First-principles data

monoclinic HfO2 (space group P21/c), Au on Hf's site, charge -3, Au relaxed off the site, like an interstitial beside a vacancy, no free-carrier scattering, 1e20 defects/cm³, averaged over directions by PBEsol (partly with r2SCAN force constants) + T-matrix and Boltzmann transport (remark: the same calculation in r2SCAN missed its lab check on dopants that give free carriers; the host's anharmonic force constants fit less well than usual) -> lattice thermal conductivity at 300 K (with only the defect's mass change) 13.1 W/(m K)
α-cristobalite SiO2(101) surface with 4.9 single silanol groups per nm², band of the O-H stretch of OH bonded to Si (2 modes per cell) at the reacting site after the step O-SiMe3* + WF6 → O-WF5* + SiMe3F (earlier: SiMe3(NMe2) binds at O-H and loses NMe2 as HNMe2), cell covering 1.6 square nanometres by r2SCAN+rVV10 (remark: not checked against measurements; the product may have lower forms) -> infrared intensity (per cell, field normal to the surface) 62 km/mol
H2O/Rh(100) by optB88-vdW//rev-vdW-DF2 (remark: the same calculation in rev-vdW-DF2 missed its lab check) -> adsorption energy (negative if bound) -0.53 eV
otherwise H-passivated Ge(001)-2×1 surface, reaction Si(SiH3)4(g) → Si(SiH3)3* + SiH3* (dissociative adsorption) at the two atoms of one dimer (bare Ge and bare Ge), cell cross-section 2.56 nm² parallel to the surface by transition-state theory on HSE06-D3(BJ)//r2SCAN+rVV10 with a ωB97M-V cluster correction (remark: r2SCAN+rVV10 missed its lab check on barriers; a lower path may exist) -> log10 of the rate constant of crossing the barrier in s⁻¹ (from the adsorbed state, 300 °C) 2.4, log10 of the rate constant of crossing the barrier in s⁻¹ (from the adsorbed state, 400 °C) 3.8, log10 of the rate constant of crossing the barrier in s⁻¹ (from the adsorbed state, 500 °C) 4.9
c-BN, O on the N site next to Be on the B site, lowest formation energy configuration for each q by DFT (r2SCAN) (remark: not checked against measurements) -> lowest principal value of the elastic dipole (positive if it expands the crystal) (charge 0) 4.4 eV, middle principal value of the elastic dipole (positive if it expands the crystal) (charge 0) 6.2 eV, highest principal value of the elastic dipole (positive if it expands the crystal) (charge 0) 6.2 eV
a-InZnO (In:Zn = 1:1), O atom (bonded to 3 In and 1 Zn at 1.99 to 2.24 Å), pristine, quenched model 5 by HSE06 on r2SCAN geometries (remark: such values missed their lab check; a learned potential made the glass) -> quadrupole coupling C_Q of ¹⁷O 4.11 MHz
baddeleyite (ZrO2), Mn on the Zr site, charge +2, spin 1/2, about C1 symmetry, nucleus: O with 1 Mn at 2.00 Å and 2 Zr at 2.33 to 2.50 Å, 2.0 Å from the atom with the most spin by hybrid DFT (HSE06) (remark: the ground state is unsure; may be spin-contaminated) -> principal ¹⁷O hyperfine value (smallest in size) -65.8 MHz, principal ¹⁷O hyperfine value (middle in size) -68.9 MHz, principal ¹⁷O hyperfine value (largest in size) 313 MHz, core-polarization part of the isotropic ¹⁷O hyperfine coupling -122 MHz
reaction Ni(tmeda)Cl* + AlH3Cl* → NiH(tmeda)Cl* + AlH2Cl* on Al-terminated NiAl(100), tmeda: tetramethylethylenediamine by harmonic transition-state theory on RPBE//rev-vdW-DF2 -> log10 of the forward rate constant in s⁻¹ (200 °C, per site at unit coverages) 9.4, log10 of the forward rate constant in s⁻¹ (300 °C, per site at unit coverages) 10.0, log10 of the forward rate constant in s⁻¹ (400 °C, per site at unit coverages) 10.4, log10 of the backward rate constant in s⁻¹ (300 °C, per site at unit coverages) 9.1
bare β-Ga2O3(010), surface Ga atom (bonded to 5 O; 1.8 Å below the adsorbate-free surface's top heavy atom) beside reacted WF6 (split into F5W (on Ga and O) and F (on Ga)), coverage 0.73 per nm² by r2SCAN ΔSCF on r2SCAN+rVV10 geometries (remark: its lab check passed, but had no case like this; the surface is metastable, as it has a lower form; other products may be lower) -> core-level Ga 2p3/2 binding-energy shift (relative to the substrate's own line) 0.38 eV, initial-state part of the Ga 2p3/2 shift (relative to the substrate's own line) 0.40 eV, final-state (screening) part of the Ga 2p3/2 shift (relative to the substrate's own line) -0.02 eV
rutile (TiO2), Ru on the Ti site, total spin moment of 1 μB in the +3 charge state and 2 μB in the +2 charge state by HISS + one-dimensional multiphonon theory with HSE06 coupling (remark: the carrier changes its orbital on the way; depends on the cell's size; the host also self-traps holes; such values missed their lab check badly, and real capture can be far faster) -> direct multiphonon capture cross-section at 300 K (hole capture at charge +2) 1.8e-16 cm²
wurtzite GaN (space group P6_3mc, hexagonal), Cd on the Ga site next to Ca on the Ga site, charge +1, spin 3/2, about C1 symmetry, nucleus: Ga with 4 N at 1.91 to 1.95 Å, 4.09 Å from the atom with the most spin by hybrid DFT (HSE06) (remark: a state with opposed spins is lower; the ground state is unsure) -> quadrupole coupling eQVzz/h of ⁶⁹Ga -10.1 MHz, field-gradient asymmetry η 0.73, net spin on the atom (in its Voronoi cell) -0.005 electrons, net s spin on the atom (in its PAW sphere) -0.006 electrons, net p spin on the atom (in its PAW sphere) -0.010 electrons, net d spin on the atom (in its PAW sphere) 0.010 electrons
the gas-phase protolysis YCl3 + CH3CH(CH3)OH → Y(CH3CH(CH3)O)Cl2 + HCl by collision-limit rate theory on ωB97M-V//ωB97X-D3(BJ) (remark: this method missed its lab check on rates; no saddle was found, and the real rate may be far lower; the pair may be trapped as a complex) -> log10 of an upper bound on the reaction probability per collision (100 °C, high-pressure limit) -4.3, log10 of an upper bound on the reaction probability per collision (200 °C, high-pressure limit) -3.6, log10 of an upper bound on the reaction probability per collision (300 °C, high-pressure limit) -3.1, log10 of an upper bound on the reaction probability per collision (400 °C, high-pressure limit) -2.8